Calculated properties

scandium trialuminide (space group Pm-3m, cubic), pair made of an O interstitial and a Sc monovacancy by PBEsol (remark: not checked against measurements) -> ΔE_f relative to the most stable O site (Al-rich limit set by E_f = 0 for a native defect) 0.00 eV, ΔE_f relative to the most stable O site (Sc-rich limit set by E_f = 0 for a native defect) 2.34 eV, formation energy relative to the most stable O site, at the midpoint of the chemical potential range 1.08 eV